DFT results

| Compound | Symmetry | System | Theory | Remark | Result |
|---|---|---|---|---|---|
| amorphous Ta2O5 with 4.7 OH per nm² | - | reaction O-H* + HfCl4 → O-HfCl3* + HCl at a full inhibitor layer of (dimethylamino)trimethylsilane (bound by SiMe3(NMe2) + H* → SiC3H9* + C2H7N; 3.9 per nm²), 1.27 nm² cell, gas at 10 Pa | transition-state theory on ωB97M-V//r2SCAN+rVV10 | not checked against measurements; a higher saddle may lie on the way; an unconfirmed saddle; one patch of a glass that a learned potential made; the slab has a lower form; with estimated vibrations | log10 of the net rate per site in s⁻¹, ignoring competing reactions (150 °C) -25.7; log10 of the net rate per site in s⁻¹, ignoring competing reactions (250 °C) -20.9; log10 of the net rate per site in s⁻¹, ignoring competing reactions (350 °C) -17.6 |
| gaseous CoFCl2 | - | name: dichlorofluorocobalt | ωB97X-D3(BJ) | - | Co-F distance 1.722 Å; Co-Cl distance (center to ligand) 2.084 Å; Cl-Co-Cl angle 119 degrees; Cl-Co-F angle 121 degrees |
| gas-phase reaction AlCl2(NMe2) → AlHCl2 + MeN=CH2 | - | - | transition-state theory on ωB97M(2)//PBE0-D3(BJ) | not checked against measurements; the saddle lies below the separated products | log10 of the high-pressure rate constant in s⁻¹ (200 °C) -5.5; log10 of the high-pressure rate constant in s⁻¹ (300 °C) -2.2; log10 of the high-pressure rate constant in s⁻¹ (400 °C) 0.2 |
| gas-phase dissociative electron attachment e⁻ + Ir(C5Me5)(C2H4)2 → Ir(C5Me5)(C2H4)⁻ + C2H4 | - | - | PBE0-D3(BJ)//ωB97X-D3(BJ) | not checked against measurements | thermochemical threshold energy at 0 K 1.56 eV |
| wurtzite AlN | P63mc | interstitial N, charge -2, spin 1/2, about Cs symmetry, nucleus: Al with 5 N at 1.90 to 1.99 Å, 1.9 Å from the atom with the most spin, mean of 2 alike | r2SCAN on HSE06 geometries | this charge is never the stable one; the isotropic part lacks core polarization | isotropic ²⁷Al hyperfine coupling a -29.2 MHz; axial ²⁷Al hyperfine coupling b (A∥ = a + 2b) 1.98 MHz |
| reaction of H3PO4 with SiF(OH)2(NHSiH3) in aqueous solution to form SiH3(NH2) and SiF(OH)2(OP(O)(OH)2) | - | 1 mol dm⁻³ in pure water, undissociated forms, no explicit solvent | DLPNO-CCSD(T)/CBS//B3LYP-D4 plus ωB97M-V/SMD solvation | checked against only a few measurements | Gibbs energy of reaction at 25 °C -23.2 kJ/mol |
| bare W(110) | - | reaction ZrCp(NMe2)3 → C11H22N3Zr* + H* (by C-H scission; ZrCp(NMe2)3 = (cyclopentadienyl)tris(dimethylamido)zirconium) at a full inhibitor layer of aniline (bound by aniline → C6H6N* + ½ H2; 2.0 per nm²), less one molecule per cell,, 1.48 nm² cell | optB88-vdW//r2SCAN+rVV10 | not checked against measurements | transition-state energy (relative to the separated reactants) -1.01 eV; activation barrier (from the adsorbed state) 0.35 eV; shift of the transition-state energy by the inhibitor (inhibited less uninhibited surface, each at its best site) 1.81 eV; reaction energy (from the separated reactants to the adsorbed products) -2.10 eV |
| CCHC(C)CHCCHC/Ru(10-11) adsorption system | - | - | RPBE//rev-vdW-DF2 | the same calculation in rev-vdW-DF2 missed its lab check | formation energy (against CH4(g) and H2(g)) 9.72 eV |
| YAl3N4 | Cm | substitutional Ge on the Y site, alloy with an ordered atomic arrangement | r²SCAN | - | distance from the Ge atom to its nearest neighbour, N (charge +1) 1.86 Å; displacement of the Ge atom from the lattice site (charge +1) 0.04 Å |
| alpha-cristobalite SiO2 (101) surface, single silanol coverage 4.9 /nm² | - | reaction O-H* + Si2H6 → O-SiH3* + SiH4 (first ligand exchange), lateral cell area of 1.63 nm² | transition-state theory on rev-vdW-DF2//r2SCAN+rVV10 | r2SCAN+rVV10 missed its lab check on barriers; a lower path may exist | log10 of the rate constant of crossing the barrier in s⁻¹ (from the adsorbed state, 300 °C) -2.8; log10 of the rate constant of crossing the barrier in s⁻¹ (from the adsorbed state, 400 °C) -0.7 |
| gas-phase reaction Hf(CH3O)3Cp + Si(OH)2(OSiH3)2 → Hf(OSi(OH)(OSiH3)2)(CH3O)3 + CpH | - | second reactant: a molecular model of a geminal silanol; surface modeled: silica | transition-state theory with Eckart tunneling on PBE0-D3(BJ)//ωB97X-D3(BJ) | not checked against measurements | log10 of the rate constant in cm³ molecule⁻¹ s⁻¹ (100 °C, high-pressure limit) -20.2; log10 of the rate constant in cm³ molecule⁻¹ s⁻¹ (200 °C, high-pressure limit) -19.9; log10 of the rate constant in cm³ molecule⁻¹ s⁻¹ (300 °C, high-pressure limit) -19.6; log10 of the rate constant in cm³ molecule⁻¹ s⁻¹ (400 °C, high-pressure limit) -19.4 |
| transition state of the gas-phase reaction CoCp(CO)2 + Si(CH3)(OSiH3)3 → Co(CH3)(CO)2 + Si(OSiH3)3(cyclo[CHCHCHCHCH]) | - | triplet path; second reactant: a molecular model of a methyl; surface modeled: a low-k organosilicate | ωB97X-D3(BJ) | - | Co-C distance (breaking bond) 2.18 Å; Co-C Mayer bond order (breaking bond) 0.92; Si-C distance (breaking bond) 2.76 Å; Si-C Mayer bond order (breaking bond) 0.22; Co-C distance (forming bond) 2.08 Å; Co-C Mayer bond order (forming bond) 0.72 |
| Si–N bond scission in aqueous Si(NH2)3-N(CH3)SiH3, a molecular model of SiCN, by H2O with the aid of H3PO4 | - | plus 3 explicit H2O, etchant conc. 1 M, proceeding associatively | ωB97M-V/C-PCM//B3LYP-D4 | this method missed its lab check; the change with temperature is unreliable; probably overstates the barrier, as another protonated group would leave first; rough, as its top isn't a saddle; B3LYP-D4 and ωB97M-V disagree, so the saddle may be misplaced; ωB97M-V's Si-N barriers are far below those from measured etch rates | log10 of the Eyring rate per bond in s⁻¹ (80 °C, 1 mol/L of etchant) 0.1; log10 of the Eyring rate per bond in s⁻¹ (160 °C, 1 mol/L of etchant) 2.4 |
| amorphous-state AlOF | - | reaction Al* + 3 F* + 3 Sn(acac)2(g) → Al vacancy + Al(acac)3(g) + 3 SnF(acac)(g) at a top Al atom (originally bonded to 4 F and 2 O), on a reconstructed surface, cell area 1.39 nm² | rev-vdW-DF2//r2SCAN+rVV10 | r2SCAN+rVV10 missed its lab check on which materials etch; one site of one small amorphous model | overall reaction energy per atom removed 2.98 eV |
| SiClN(C(CH3)(NCH(CH3)2))(CH(CH3)2)(ads) on CoSi(100) with Co/Si surface termination | - | - | rev-vdW-DF2 | - | longest C-N bond length within the adsorbate 1.49 Å; N-Si bond length within the adsorbate 1.82 Å; Si-Cl bond length within the adsorbate 2.24 Å |
| the gas-phase dissociative ionization e⁻ + TaI2 → TaI⁺ + I + 2 e⁻ | - | - | r2SCAN-D4//ωB97X-D3(BJ) | not checked against measurements; includes a large, rough spin-orbit shift; a ground state's spin is unsure | thermochemical threshold energy at 0 K 10.90 eV |